## α-cristobalite SiO2(101) with 4.9 single silanols per nm², C atom (in C12H15HfO; bonded to H, 2 C and Hf; one of 8 alike) of the adsorbed product of the step O-Hf(MeCp)2(OMe)* + H2O + H2O → O-Hf(MeCp)2(OH)* + MeOH + H2O (earlier: Hf(MeCp)2Me(OMe) binds at O-H and loses Me as CH4), coverage 0.61 per nm²
r2SCAN ΔSCF on r2SCAN+rVV10 geometries results
remark: not checked against measurements; the product may have lower forms
core-level C 1s binding-energy shift (relative to C bonded to H, 2 C and Hf in gaseous Hf(MeCp)2Me(OMe), 1.42, 1.42 and 2.50 Å from its heavy neighbours): 0.47 eV
initial-state part of the C 1s shift (relative to C bonded to H, 2 C and Hf in gaseous Hf(MeCp)2Me(OMe), 1.42, 1.42 and 2.50 Å from its heavy neighbours): 0.99 eV
final-state (screening) part of the C 1s shift (relative to C bonded to H, 2 C and Hf in gaseous Hf(MeCp)2Me(OMe), 1.42, 1.42 and 2.50 Å from its heavy neighbours): -0.52 eV

## SiO₂/4H-SiC stack with (0001) and (000-1) interfaces, C atom (bonded to 1 N at 1.54 Å and 3 Si at 1.90 to 1.94 Å; bonded to the added N; 3.7 Å into the 4H-SiC from the interface at the Si face (0001) of 4H-SiC) at a C vacancy with 3 N in place of 3 Si beside it (charge -3; 3.8 Å into the 4H-SiC from the interface at the Si face (0001) of 4H-SiC) in a stack
PBEsol ΔSCF on HSE06 geometries results
remark: atoms' shifts narrowly missed their lab check; one small model of the interface; includes a wider rearrangement of the stack; atoms move off their sites
ΔBE (C 1s, same atom, with defect minus without): 0.38 eV
initial-state contribution to the C 1s core-level shift relative to the same atom without the defect: 0.43 eV
final-state (screening) contribution to the C 1s binding energy shift relative to the same atom in the defect-free structure: -0.05 eV

## Ru(0001), with a full layer of H in fcc hollows, C atom (in CH4, which has no bond to the surface; bonded to 4 H) of reacted AlMe2(OiPr) (split into C4H10AlO (on Ru) and CH4 (with H from the slab, with no bond to the surface)), coverage 0.99 per nm²
r2SCAN ΔSCF on r2SCAN+rVV10 geometries results
remark: not checked against measurements; other products may be lower; the hole is probably overscreened in this small cell
shift in carbon 1s binding energy from that of C bonded to 3 H and Al in vapor-phase dimethylaluminum isopropoxide (DMAI), once the pre-adsorption surface work function is added: 0.03 eV
final-state (screening) part of the C 1s shift (relative to C bonded to 3 H and Al in gaseous AlMe2(OiPr), after adding the adsorbate-free surface's work function): -0.88 eV

## amorphous Al2O3 with 7.2 OH per nm², C atom (bonded to 3 H and N; one of 4 alike) of intact adsorbed SiH2(NMe2)2, coverage 0.90 per nm²
r2SCAN ΔSCF on r2SCAN+rVV10 geometries results
remark: not checked against measurements; one small patch, and a learned potential made the glass; the surface is metastable, as it has a lower form
core-level C 1s binding-energy shift (relative to C bonded to 3 H and N in gaseous SiH2(NMe2)2): -0.15 eV
initial-state part of the C 1s shift (relative to C bonded to 3 H and N in gaseous SiH2(NMe2)2): 0.85 eV
final-state (screening) part of the C 1s shift (relative to C bonded to 3 H and N in gaseous SiH2(NMe2)2): -1.00 eV

## 4H-SiC, Ti substituting for Si, 4H polytype, charge 0, on the Si site with 4 C at 1.88 to 1.89 Å, atom: C with 3 Si at 1.86 to 1.87 Å and 1 Ti at 2.00 Å, 2.0 Å from the defect
r2SCAN ΔSCF results
remark: such values missed their lab check
ΔEB(C 1s) relative to the same site in the perfect lattice: -0.48 eV
C 1s BE shift referenced to the mean over C sites in the pristine host: -0.51 eV
initial-state C 1s binding-energy shift with respect to the corresponding site in the pristine crystal: -0.33 eV
screening contribution to the C 1s binding-energy shift with respect to the corresponding site in the pristine crystal: -0.15 eV

## Si(100)-(2×1) with every dimer capped by one OH and one H, the OH groups aligned on one side of the row, C atom (in a molecule with no bond to the surface; bonded to 3 H and O) of intact adsorbed MeOH, adsorbed at an areal density of 0.85/nm²
PBEsol ΔSCF on r2SCAN+rVV10 geometries results
remark: not checked against measurements
C 1s core-level shift (CLS) with respect to carbon bonded to 3 H and one O in the free methanol molecule: -1.70 eV

## bare Ir(111) surface, C atom (bonded to H, 2 C and Ir; one of 6 alike) of intact adsorbed (1,3-cyclohexadiene)(methylcyclopentadienyl)iridium, adsorbed at an areal density of 0.98/nm²
r2SCAN ΔSCF on r2SCAN+rVV10 geometries results
remark: not checked against measurements; partly dissociated, with a bond stretched by over 18%
core-level C 1s binding-energy shift (relative to C bonded to H, 2 C and Ir in gaseous Ir(MeCp)(chd), 1.44, 1.52 and 2.13 Å from its heavy neighbours, after adding the adsorbate-free surface's work function): 0.58 eV
initial-state part of the C 1s shift (relative to C bonded to H, 2 C and Ir in gaseous Ir(MeCp)(chd), 1.44, 1.52 and 2.13 Å from its heavy neighbours, after adding the adsorbate-free surface's work function): 2.60 eV
final-state (screening) part of the C 1s shift (relative to C bonded to H, 2 C and Ir in gaseous Ir(MeCp)(chd), 1.44, 1.52 and 2.13 Å from its heavy neighbours, after adding the adsorbate-free surface's work function): -2.02 eV

## bare TiN(100) surface, C atom (bonded to 2 H and 2 C; one of 2 alike) of intact adsorbed BuNH2, adsorbed at an areal density of 0.86/nm²
RPBE ΔSCF on r2SCAN+rVV10 geometries results
remark: not checked against measurements; the hole is probably overscreened in this small cell
core-level C 1s binding-energy shift (relative to C bonded to 2 H and 2 C in gaseous BuNH2, 1.52 and 1.52 Å from its heavy neighbours, after adding the adsorbate-free surface's work function): -1.48 eV

## hydroxylated monoclinic HfO2(-111), with 2.3 terminal OH and 2.3 bridging OH per nm², C atom (bonded to 2 H and 2 C) of intact adsorbed EtCOOH, coverage 0.76 per nm²
r2SCAN ΔSCF on r2SCAN+rVV10 geometries results
remark: not checked against measurements; at best metastable, as a reacted form is lower
core-level C 1s binding-energy shift (relative to C bonded to 2 H and 2 C in gaseous EtCOOH): -0.64 eV
initial-state part of the C 1s shift (relative to C bonded to 2 H and 2 C in gaseous EtCOOH): 0.41 eV
final-state (screening) part of the C 1s shift (relative to C bonded to 2 H and 2 C in gaseous EtCOOH): -1.05 eV

## bare Mo(110), C atom (in CH3In; bonded to 3 H and In) of reacted InMe3 (split into CH3In (on Mo) and 2 × CH3 (on Mo)), coverage 0.89 per nm²
r2SCAN ΔSCF on r2SCAN+rVV10 geometries results
remark: not checked against measurements; other products may be lower; a charge-transfer final state, so the main line may lie higher
work-function-corrected C 1s BE shift (adsorbate-free surface Φ added) relative to C coordinated to 3 H and one In in trimethylindium (TMI) vapor: -1.15 eV
final-state (screening) part of the C 1s shift (relative to C bonded to 3 H and In in gaseous InMe3, after adding the adsorbate-free surface's work function): -2.03 eV

## bare RuAl(110), C atom (bonded to 3 H and C; C-C 1.52 Å) of intact adsorbed GaEt3, coverage 1.00 per nm²
PBEsol ΔSCF on r2SCAN+rVV10 geometries results
remark: not checked against measurements; partly dissociated, with a bond stretched by over 18%; at best metastable, as a reacted form is lower
C 1s binding energy shift relative to C bonded to 3 H and C in gas-phase triethylgallium, after adding the work function of the adsorbate-free surface: -1.13 eV

## β-Si3N4(0001) with 6.0 NH2 and 6.0 NH per nm², C atom (bonded to H, O and 2 C) of intact adsorbed AlMe2(OiPr), coverage 0.67 per nm²
PBEsol ΔSCF on r2SCAN+rVV10 geometries results
remark: not checked against measurements
EB(C 1s) − EB(C 1s of C bonded to H, O and 2 C in gaseous AlMe2(OiPr)): -1.79 eV

## bare W(110) surface, C atom (bonded to H and 2 C, and to 2 W of the surface; one of 2 alike) of intact adsorbed (2,4-dimethylpentadienyl)(ethylcyclopentadienyl)ruthenium, adsorbed at an areal density of 0.88/nm²
r2SCAN ΔSCF on r2SCAN+rVV10 geometries results
remark: not checked against measurements; partly dissociated, with a bond stretched by over 18%
core-level C 1s binding-energy shift (relative to C bonded to H, 2 C and Ru in gaseous Ru(EtCp)(dmpd), 1.43, 1.43 and 2.19 Å from its heavy neighbours, after adding the adsorbate-free surface's work function): -0.58 eV
initial-state part of the C 1s shift (relative to C bonded to H, 2 C and Ru in gaseous Ru(EtCp)(dmpd), 1.43, 1.43 and 2.19 Å from its heavy neighbours, after adding the adsorbate-free surface's work function): 1.87 eV
final-state (screening) part of the C 1s shift (relative to C bonded to H, 2 C and Ru in gaseous Ru(EtCp)(dmpd), 1.43, 1.43 and 2.19 Å from its heavy neighbours, after adding the adsorbate-free surface's work function): -2.45 eV

## bare Co(0001), C atom (in C4H10Ga; bonded to 3 H and C; one of 2 alike) of reacted GaEt3 (split into C4H10Ga (on Co) and C2H5 (on Co)), coverage 1.19 per nm²
r2SCAN ΔSCF on r2SCAN+rVV10 geometries results
remark: not checked against measurements; other products may be lower
C 1s binding energy shift relative to C bonded to 3 H and C in gas-phase triethylgallium, after adding the work function of the adsorbate-free surface: -0.93 eV
initial-state part of the C 1s shift (relative to C bonded to 3 H and C in gaseous GaEt3, after adding the adsorbate-free surface's work function): 0.99 eV
final-state (screening) part of the C 1s shift (relative to C bonded to 3 H and C in gaseous GaEt3, after adding the adsorbate-free surface's work function): -1.92 eV

## amorphous InGaZnO4 with 6.9 OH per nm², C atom (in C6H18HfN3; bonded to 3 H and N; C-N 1.45 Å; one of 5 alike) of the adsorbed product of the step O-H* + Hf(NMe2)4 → O-Hf(NMe2)3* + HNMe2, coverage 0.86 per nm²
PBEsol ΔSCF on r2SCAN+rVV10 geometries results
remark: not checked against measurements; one small patch, and a learned potential made the glass; the surface is metastable, as it has a lower form; the product may have lower forms
C 1s binding energy shift relative to C bonded to 3 H and one N in gas-phase TDMAH: -1.07 eV

## pristine (001) facet of C54-type TiSi₂, C atom (bonded to H and 2 C; one of 4 alike) of intact adsorbed RuCp2, adsorbed at an areal density of 0.64/nm²
r2SCAN ΔSCF on r2SCAN+rVV10 geometries results
remark: not checked against measurements; the thin slab distorts; the surface is metastable, as it has a lower form; partly dissociated, with a bond stretched by over 18%; a charge-transfer final state, so the main line may lie higher
EB(C 1s) + Φ(adsorbate-free surface) − EB(C 1s, C bonded to H, 2 C and Ru in RuCp2 gas): -2.16 eV
final-state (screening) part of the C 1s shift (relative to C bonded to H, 2 C and Ru in gaseous RuCp2, after adding the adsorbate-free surface's work function): -1.85 eV